{"formula": "Ge3 Hf1 O8", "sg": "Immm, No. 71", "case": "in the HfTi3O8 lattice", "xc": "MACE-MPA-0 (machine-learned potential)", "remark": "without LO-TO splitting", "top optical phonon [cm-1]": 757}
{"formula": "beta-platinum dioxide", "case": "biaxially strained by +1.2% in the (001) plane", "xc": "DFT (PBE)", "remark": "without LO-TO splitting", "top optical phonon [cm-1]": 650, "expt.": "unstrained PtO2 (α, P-3m1): highest zone-centre phonon = 560 cm⁻¹ (Eg, highest of Raman-active modes only, Raman scattering)"}